Calculated properties

compound; space group; functional; average distance from the Ga site to its 2 nearest neighbors [Å]
monoclinic GaAgSO₅; C2/c; r2SCAN; 1.791
monoclinic GaB₄N₃P₂; Cm; PBEsol; 2.533